{"formula": "orthorhombic InAu₂Sb", "sg": "Amm2, #38", "xc": "r2SCAN", "theoretical band gap with spin-orbit coupling [eV]": 0.00}
{"formula": "Fr2RbCeCl6", "sg": "Fm-3m", "xc": "r2SCAN+U", "energy above hull [meV/atom]": 27, "density [g/cm³]": 3.67}
{"formula": "LaSeS", "sg": "I4/mmm", "xc": "r2SCAN", "resistivity times mean free path along worst axis [×10⁻¹⁶ Ω m²]": 542}
{"formula": "TiNiRhAu", "sg": "Pmmm", "xc": "r2SCAN", "resistivity times mean free path along worst axis [×10⁻¹⁶ Ω m²]": 49.2}
{"formula": "hexagonal In₂AgMg₆", "sg": "P6̄2m, #189", "xc": "r2SCAN", "absorption of a small sphere in water (400 to 700 nm) [μm²/μm³]": 7.7, "absorption of a small sphere in water (700 to 1350 nm) [μm²/μm³]": 2.1}
{"formula": "monoclinic VTa₂Te₆", "sg": "C2/m, #12", "xc": "r2SCAN+rVV10", "log moment slope with log volume": 0.36, "hydrostatic bulk modulus [GPa]": 27.5}
{"formula": "CuMgPtO4", "sg": "Imma", "xc": "r2SCAN", "net moment [μB/atom]": 0.00}
{"formula": "tetragonal BiInPd₆", "sg": "P4/mmm, #123", "xc": "HSE06", "theoretical band gap with spin-orbit coupling [eV]": 0.00}
{"formula": "AgCo2F6", "sg": "P-1", "xc": "r2SCAN+U", "shear modulus [GPa]": 22.7, "Young's modulus [GPa]": 62.0, "Poisson ratio": 0.37, "density [g/cm³]": 4.91, "hydrostatic bulk modulus [GPa]": 69.8, "universal anisotropy index": 0.97}
{"formula": "tetragonal Al₄ZnPd₃Ca₂", "sg": "P4̄m2, #115", "xc": "r2SCAN", "bulk modulus [GPa]": 87}
{"formula": "hexagonal PdCeGe", "sg": "P6₃/mmc, #194", "xc": "HSE06", "theoretical band gap [eV]": 0.00}
{"formula": "triclinic C₃₈H₃₄N₆", "sg": "P1̄, #2", "xc": "r2SCAN+rVV10", "electron density of states mass [m_e]": 2.5, "effective density of conduction states at 300 K [per cm³]": 1e+20, "distance to the next conduction band [eV]": 0.67, "hole mass [m_e]": 1.8, "hole density of states mass [m_e]": 6.1, "effective density of valence states at 300 K [per cm³]": 3.7e+20}